According to rev-vdW-DF2, the band of the Si-O stretch of O bonded to Hf and Si (mixed with the Hf-O stretch of O bonded to Hf and Si; one mode per cell) at the reacting site after the step O-HfBr3* + H2S → O-HfBr2(SH)* + HBr (earlier: HfBr4 binds at O-H and loses Br as HBr) on α-cristobalite SiO2(101) with 4.9 single silanols per nm² (1.6 nm² cell) (remark: the product may have lower forms) has a bond length averaged over the stretching bonds of 1.630 Å.
At the rev-vdW-DF2 level, the band of the Si-N stretch of NH2 bonded to Si (mixed with the wag of NH2 bonded to Si; the lower in wavenumber of 2 such; one mode per cell) at the reacting site before the step N-H* + SiMe3(NMe2) → N-SiMe3* + HNMe2 on Si3N4 (amorphous, surface NH2: 4.3 nm⁻², surface NH: 4.3 nm⁻²) (1.2 nm² cell) (remark: one small patch, and a learned potential made the glass) shows a bond length averaged over the stretching bonds of 1.751 Å.
According to PBEsol, the band of the Ga-O stretch of OH bonded to Ga and In (2 modes per cell) at the reacting site after the step O-GaMe2* + H2O → O-GaMe(OH)* + CH4 (earlier: GaMe3 binds at O-H and loses Me as CH4) on amorphous InGaZnO4 with 6.9 OH per nm² (1.2 nm² cell) (remark: one small patch, and a learned potential made the glass; the product may have lower forms) has a bond length averaged over the stretching bonds of 1.903 Å.
At the r2SCAN+rVV10 level, the band of the Si-H stretch of SiH bonded to Cl and two Ir (one mode per cell) at the reacting site before the step SiH2Cl* → SiH2* + Cl* (earlier: SiH2Cl2 dissociates at its bond to Cl) on pristine Ir(111) (1.0 nm² cell) (remark: one H had left the Si atom beforehand, which the equation doesn't show) shows a bond length averaged over the stretching bonds of 1.479 Å and a Cartesian interatomic force constant along the bond of 17.2 eV/Å².
According to PBEsol, the band of the C-C stretch of CH bonded to two C (mixed with the Si-C stretch of C bonded to two C and Si; bend of CH bonded to two C; the 4th highest in wavenumber of 4 such; one mode per cell) at the reacting site after the step Si-H* + SiPh(OMe)3 → Si-SiPh(OMe)2* + MeOH on H/Si(100)-(2×1) at 1 ML coverage (one H on each dimerized Si) (1.2 nm² cell) (remark: the product may have lower forms) has a bond length averaged over the stretching bonds of 1.401 Å.
According to PBEsol, the band of the symmetric Hf-O stretch of OH bonded to two Hf (mixed with the symmetric Hf-O stretch of O bonded to two Hf; 3 modes per cell) at the reacting site before the step (O)2HfCl2* + H2O → (O)2HfCl(OH)* + HCl (earlier: HfCl4 binds at O-H and loses Cl as HCl, then the grafted group loses Cl as HCl to another O-H) on hydroxyl-terminated monoclinic HfO2(-111) with 2.3 terminal and 2.3 bridged OH per nm² (1.3 nm² cell) has a bond length averaged over the stretching bonds of 2.116 Å.
According to r2SCAN+rVV10, the band of the antisymmetric C-H stretch of CH3 bonded to Al (2 modes per cell) at the reacting site after the step AlMe3 → AlMe2* + Me* on pristine Mo(110) (1.1 nm² cell) (remark: the product may have lower forms) has a bond length averaged over the stretching bonds of 1.095 Å and a Cartesian interatomic force constant along the bond of 30.0 eV/Å².
At the r2SCAN+rVV10 level, the band of the O-H stretch of hydrogen-bonded OH bonded to two Al (the higher in wavenumber of 2 such; one mode per cell) at the reacting site after the step O-H* + HfCl4 → O-HfCl3* + HCl on amorphous Al2O3 surface model (OH coverage = 7.2 nm⁻²) (1.1 nm² cell) (remark: one small patch, and a learned potential made the glass; other bonds also changed, which the equation doesn't show; the product may have lower forms) shows a bond length averaged over the stretching bonds of 0.980 Å, a Cartesian interatomic force constant along the bond of 41.1 eV/Å² and a HB length (H...O) of 1.80 Å.